Simulation summary

At the v2-sregTM level, GaCoTi2 (space group P4/mmm) shows a DOS near E_F (about ±0.2 eV) of 1.114 states/eV per atom and an average v_F of 1.930 10⁵ m/s.

At the EV93 level, the (100) face of Ti3Hf2Ge4 (space group P21/c) (12.9 Å film) shows a DOS near E_F (about ±0.2 eV) of 0.735 states/eV per atom.

At the HSE06 level, the (11-20) face of Al2NbHf3C2 (space group P3m1) (4.8 Å film) shows a DOS near E_F (about ±0.2 eV) of 0.501 states/eV per atom.

According to GGA-PBEsol, the (10-11) face of Al2Zn2Pd3 (space group R-3m) (10.8 Å film) has a DOS near E_F (about ±0.2 eV) of 0.339 states/eV per atom.

According to r²SCAN, GaZnSr (space group P63/mmc) has a DOS near E_F (about ±0.2 eV) of 0.763 states/eV per atom.

According to r2SCAN+D3(BJ)-ATM, the (10-10) face of Cu2Mg (space group P63/mmc) (12.8 Å film) has a DOS near E_F (about ±0.2 eV) of 0.361 states/eV per atom.

At the HSE06 level, Sc3Zr (space group P4/mmm) shows a DOS near E_F (about ±0.2 eV) of 1.081 states/eV per atom and an average v_F of 2.844 10⁵ m/s.

According to LDA (VWN), the (100) surface of IrRh2Zn (space group I4/mmm) (7.6 Å film) has a DOS near E_F (about ±0.2 eV) of 1.147 states/eV per atom.